Calculated properties

* Hf2TiTaO8 in C2/m: DFT-r2SCAN mean distance from the Ta site to its 6 nearest neighbours 1.992 Å